Within r²SCAN, NbMoB (space group Cmcm) is found to have a mass density of 8.59 g/cm^3, an energy relative to the most stable decomposition products of 42 meV per atom, a cohesive energy (E_coh) of 6.64 eV/atom and an electronic density of states at the Fermi level N(EF) of 0.38 per eV per atom.
Within r²SCAN, Zr₂GeAs₃ (space group P4̄m2) is found to have a ⟨ε2^inter⟩ (λ = 800–2500 nm) of 24.3, a volume-normalized absorption cross-section of a small spherical particle in water, averaged over λ = 700–1350 nm of 5.1 μm² per μm³ and a volume-normalized absorption cross-section of a small spherical particle in water, averaged over λ = 400–700 nm of 10.3 μm² per μm³.